Calculated properties

TaWMo₂P₄ [Cm, monoclinic], neutral vacancy on the P sublattice (next to 3 Mo and 3 W), supercell size: 24 atoms
functional: DFT (LDA)
density of states within about 0.4 eV of the Fermi energy: 0.550 states/eV per atom

NiAs-type AlAs [P63/mmc], neutral As vacancy, 72-atom cell
functional: DFT-PBE
remark: doubtful
density of states within about 0.4 eV of the Fermi energy: 0.175 states/eV per atom

B31 NiSi, Ga on the Si site, 1 in every 16 substituted
functional: DFT (LDA)
density of states within about 0.4 eV of the Fermi energy: 0.287 states/eV per atom

NbTi₃Si₄ [Pmmm, orthorhombic], neutral vacancy on the Si sublattice (next to 4 Si and 8 Ti), supercell size: 32 atoms
functional: DFT-r2SCAN
density of states within about 0.4 eV of the Fermi energy: 0.607 states/eV per atom

TiP-type ZrAs, Sn on the As site (site 2 of 2), 1 in every 16 substituted
functional: DFT-r2SCAN
density of states within about 0.4 eV of the Fermi energy: 0.351 states/eV per atom

Sr₄Bi₃ [I4̄3d, cubic], Ge on the Bi site, Ge doping level: 16.7%
functional: DFT (LDA)
remark: doubtful
density of states within about 0.4 eV of the Fermi energy: 0.679 states/eV per atom

Fe6GaBi [P-6m2], neutral Fe vacancy (site 2 of 2), 24-atom cell
functional: DFT-PBE
density of states within about 0.4 eV of the Fermi energy: 0.711 states/eV per atom
spin polarisation in the vicinity of the Fermi level: -24.33 %
net μ_spin per cell: 40.34 μB
highest spin magnetic moment among all atomic sites: 2.537 μB

Ta₃Nb₃V₂N₈ [P3m1, trigonal]
functional: DFT-PBEsol
density of states within about 0.4 eV of the Fermi energy: 0.135 states/eV per atom